alpha-Al2O3 in R-3c, No. 167, pair made of Cu at an interstitial site and a Ga atom occupying an Al lattice site (Cu(i)–Ga(Al)), charge 0, spin 1/2, about C3 symmetry, nucleus: Cu with 1 Ga at 2.10 Å, 6 O at 2.12 to 2.17 Å and 1 Al at 2.28 Å, part of the defect, 2.1 Å from the atom with the most spin; hybrid DFT (HSE06) (remark: transition-metal guests' couplings missed their lab check; this charge is never the stable one; much of the isotropic part may be the PAW potential's error; the orbital term is left out, and may be large); isotropic ⁶³Cu hyperfine coupling a 957 MHz